DFT results

Within r2SCAN, CoPSe (Pca2<sub>1</sub>) is found to have a bulk modulus of 142 GPa.
Within r2SCAN+rVV10, Cu3TaTe3Se (R3m) is found to have a bulk modulus of 39 GPa.
Zr<sub>9</sub>Ir<sub>7</sub>In<sub>14</sub> (Fm-3m) was studied in r2SCAN, where its bulk modulus equals 116 GPa.
Within r2SCAN, Sc<sub>3</sub>P<sub>2</sub>S (P-3m1) is found to have a bulk modulus of 101 GPa.
Within r2SCAN, SmAsO4 (I41/amd) is found to have a bulk modulus of 135 GPa.
Within r2SCAN, FeCoP<sub>2</sub> (P2<sub>1</sub>/m) is found to have a bulk modulus of 215 GPa.
Within r2SCAN, MnIr<sub>5</sub> (Amm2) is found to have a bulk modulus of 314 GPa.
NdZnSn (P6<sub>3</sub>/mmc) was studied in r2SCAN, where its bulk modulus equals 68 GPa.
Within r2SCAN, ZnIn2S4 (I-42m) is found to have a bulk modulus of 39 GPa.
CaPd<sub>2</sub>In (Fm-3m) was studied in r2SCAN, where its bulk modulus equals 92 GPa.
Sc<sub>4</sub>Rh<sub>7</sub>Si<sub>6</sub> (Im-3m) was studied in r2SCAN, where its bulk modulus equals 173 GPa.
CaSnF<sub>6</sub> (R-3) was studied in r2SCAN, where its bulk modulus equals 7 GPa.
Y3Mg3Rh2Ga (P-62m) was studied in r2SCAN, where its bulk modulus equals 76 GPa.
Within r2SCAN+rVV10, SmTe<sub>2</sub> (P4/nmm) is found to have a bulk modulus of 64 GPa.
Experimentally, Cu2O (cuprite, Pn-3m) has a bulk modulus of 110 GPa (300 K, adiabatic). Within r2SCAN, Cu2O (I41/amd) is found to have a bulk modulus of 96 GPa.
Ag<sub>2</sub>MgInF<sub>7</sub> (Imma) was studied in r2SCAN, where its bulk modulus equals 74 GPa.